Calculated properties

| formula | symmetry | case | theory | remark | result |
|---|---|---|---|---|---|
| U2NiSb4 | P-4m2 | - | r2SCAN+rVV10 | - | mass density 9.82 g/cm3 |
| CoRb2Cl2F4 | No. 139 | - | r2SCAN+U | the magnetic order is undecided | largest local moment 1.05 Bohr magnetons; net magnetization 0.00 T; magnetic energy difference ΔE = E_other − E_FM (lowest-energy other order) 0.0 meV per magnetic atom |
| Ag3AsSe4 | No. 217 | - | r2SCAN | - | V/N 22.6 Å^3/atom |
| Ca3Ge | No. 62 | - | PBE | - | V/N 32.4 Å^3/atom |
| CoSrF4 | No. 15 | - | PBE+U | - | V/N 14.7 Å^3/atom |
| Cs3NiO6 | No. 5 | - | r2SCAN+U | - | largest local moment 0.77 Bohr magnetons; net magnetization 0.00 T; magnetic energy difference ΔE = E_other − E_FM (lowest-energy other order) -3 meV per magnetic atom |
| Pt3RhMg4 | No. 123 | nonmagnetic calculation | r2SCAN | - | formation enthalpy -0.80 eV per atom |
| Fe2NiF6 | No. 12 | transition: Curie | r2SCAN+U fit to orders | - | Curie temperature T_C in the mean-field approximation (energy-mapping method) 50 K; paramagnetic Curie temperature θ_p by total-energy mapping of magnetic orders -18 K; magnon band width W_mag (fit to spin configurations) 16 meV; spin-wave stiffness D from energy mapping 21 meV Å² |
| MoBeLi6O6F2 | No. 225 | - | r2SCAN | - | magnetic moment 0.00 μB/atom |
| AgNaF2 | No. 194 | - | r2SCAN+U | - | magnetic moment 0.00 μB/atom |
| LuNaSe2 | No. 166 | - | HSEsol | - | V/N 24.1 Å^3/atom |
| HgCuZr2 | No. 225 | - | r2SCAN | - | magnetic moment 0.27 μB/atom |
| MoSrBa2O6 | No. 225 | - | r2SCAN | - | mass density 5.79 g/cm3; formation energy with respect to competing phases 24 meV atom⁻¹; atomisation energy per atom 5.70 eV per atom |
| SbBrCl8 | C2 | - | r2SCAN+D4 | - | calculated band-gap energy 1.87 eV |
| Na3Fe4O8 | C2/m | - | r2SCAN+U | - | formation enthalpy -1.69 eV per atom |
| Au2RbBr5Cl2 | No. 15 | nonmagnetic calculation | r2SCAN+rVV10 | - | calculated direct gap E_g^dir 1.14 eV |